Computed values

At the PBE level, K₂P₂Pt (space group Cmcm) shows a formation energy of -0.6 eV/atom.